DFT results

An O atom (neighbours Ga at 1.84 Å (which has 4 O), Ga at 1.91 Å (4 O), Ga at 1.94 Å (3 O); 2.43 Å from the defect) at an O vacancy (charge 0; the missing O was bonded to 2 In and 1 Ga; nearest metals Ga at 1.4 Å, In at 2.1 Å, In at 2.5 Å, Ga at 2.9 Å and Ga at 3.3 Å) in a-InGaO (In:Ga = 1:2) was studied in r2SCAN (remark: such values missed their lab check; a learned potential made the glass), where its ¹⁷O NMR quadrupolar coupling parameter C_Q equals 4.84 MHz and its quadrupolar asymmetry equals 0.30.
Within HSE06 on r2SCAN geometries, an O atom (bonded to 4 Zn; 3.22 Å from the defect) at interstitial H (charge -1; as H on metal; nearest metals Zn at 1.7 Å, Zn at 1.9 Å, Zn at 2.5 Å, Zn at 2.8 Å and Zn at 3.1 Å) in amorphous In-Ga-Zn oxide (In:Ga:Zn = 2:1:3) (remark: such values missed their lab check; a learned potential made the glass; usually not the lowest form at this charge; includes a lasting rearrangement of the glass) is found to have a ¹⁷O NMR quadrupolar coupling parameter C_Q of 3.13 MHz.
Within HSE06 on r2SCAN geometries, an O atom (bonded to 4 Zn; 3.32 Å from the defect) at interstitial H (charge -1; as H on metal; nearest metals Zn at 1.6 Å, Zn at 1.7 Å, Zn at 2.7 Å, Zn at 2.9 Å and Zn at 3.0 Å) in a-GaZnO (Ga:Zn = 1:5) (remark: such values missed their lab check; a learned potential made the glass; usually not the lowest form at this charge; includes a lasting rearrangement of the glass; the sign means little, as η is near 1) is found to have a ¹⁷O NMR quadrupolar coupling parameter C_Q of 2.68 MHz.
An O atom (bonded to 2 Ga and 1 Zn; 3.63 Å from the defect) at interstitial H (charge -1; as a hydroxyl; nearest metals Zn at 2.3 Å, Zn at 2.4 Å, Zn at 2.4 Å, Zn at 2.7 Å and Ga at 2.9 Å) in a-GaZnO (Ga:Zn = 1:2) was studied in LAK on r2SCAN geometries (remark: such values missed their lab check; a learned potential made the glass; it may ionize in a larger cell; metals trap two of the electrons, and in HSE06 such forms are almost never as stable as charge +1; includes a lasting rearrangement of the glass), where its ¹⁷O NMR quadrupolar coupling parameter C_Q equals 4.81 MHz.
An O atom (bonded to 2 In and 1 Ga at 1.90 to 2.22 Å) in a-InGaO (In:Ga = 2:1) (sample 8, generated by quenching, no defect introduced) was studied in HSE06 on r2SCAN geometries (remark: such values missed their lab check; a learned potential made the glass), where its ¹⁷O NMR quadrupolar coupling parameter C_Q equals 2.88 MHz.
An O atom (bonded to 4 In at 2.16 to 2.21 Å) in a-InZnO (In:Zn = 1:2) (sample 3, generated by quenching, no defect introduced) was studied in r2SCAN (remark: such values missed their lab check; a learned potential made the glass; the sign means little, as η is near 1), where its ¹⁷O NMR quadrupolar coupling parameter C_Q equals 1.15 MHz and its quadrupolar asymmetry equals 0.96.
Within HSE06 on r2SCAN geometries, an O atom (bonded to 3 In and 1 Ga at 1.91 to 2.21 Å) in amorphous indium gallium zinc oxide with an atomic ratio of In:Ga:Zn = 2:1:2 (sample 7, generated by quenching, no defect introduced) (remark: such values missed their lab check; a learned potential made the glass) is found to have a ¹⁷O NMR quadrupolar coupling parameter C_Q of 1.09 MHz.
An O atom (bonded to 3 Ga; 2.90 Å from the defect) at an O vacancy (charge +2; the missing O was bonded to 3 Ga; nearest metals Ga at 1.9 Å, Ga at 2.6 Å, Ga at 2.8 Å, Ga at 3.0 Å and Ga at 3.0 Å) in a-GaZnO (Ga:Zn = 5:1) was studied in HSE06 on r2SCAN geometries (remark: such values missed their lab check; a learned potential made the glass; includes a lasting rearrangement of the glass), where its ¹⁷O NMR quadrupolar coupling parameter C_Q equals 6.06 MHz.
Within LAK on r2SCAN geometries, an O atom (bonded to 4 In; 3.50 Å from the defect) at interstitial H (charge -1; as H on metal; nearest metals Zn at 1.7 Å, In at 1.9 Å, Zn at 2.8 Å, Zn at 3.0 Å and Zn at 3.4 Å) in a-InZnO (In:Zn = 2:1) (remark: such values missed their lab check; a learned potential made the glass; usually not the lowest form at this charge; includes a lasting rearrangement of the glass) is found to have a ¹⁷O NMR quadrupolar coupling parameter C_Q of -2.45 MHz.
An O atom (bonded to 4 In; 3.47 Å from the defect) at interstitial H (charge -1; as a hydroxyl; nearest metals In at 2.6 Å, In at 2.7 Å, In at 2.7 Å, In at 2.7 Å and In at 2.9 Å) in amorphous-phase In$_{2}$O$_{3}$ was studied in HSE06 on r2SCAN geometries (remark: such values missed their lab check; a learned potential made the glass; it may ionize in a larger cell; metals trap two of the electrons, and in HSE06 such forms are almost never as stable as charge +1), where its ¹⁷O NMR quadrupolar coupling parameter C_Q equals -1.42 MHz.
An O atom (bonded to 2 In, 1 Ga and 1 Zn; 3.68 Å from the defect) at interstitial H (charge -1; as a hydroxyl; nearest metals Ga at 2.4 Å, Ga at 2.6 Å, Ga at 2.6 Å, Zn at 2.7 Å and Zn at 2.8 Å) in amorphous indium gallium zinc oxide with an atomic ratio of In:Ga:Zn = 1:1:4 was studied in LAK on r2SCAN geometries (remark: such values missed their lab check; a learned potential made the glass; it may ionize in a larger cell; metals trap two of the electrons, and in HSE06 such forms are almost never as stable as charge +1; includes a lasting rearrangement of the glass), where its ¹⁷O NMR quadrupolar coupling parameter C_Q equals -1.74 MHz.
Within HSE06 on r2SCAN geometries, an O atom (bonded to 3 Ga; 3.90 Å from the defect) at interstitial H (charge +1; as a hydroxyl; nearest metals Ga at 2.4 Å, Zn at 2.4 Å, Ga at 2.7 Å, Ga at 2.7 Å and Zn at 2.9 Å) in a-GaZnO (Ga:Zn = 1:1) (remark: such values missed their lab check; a learned potential made the glass; includes a lasting rearrangement of the glass) is found to have a ¹⁷O NMR quadrupolar coupling parameter C_Q of 5.73 MHz.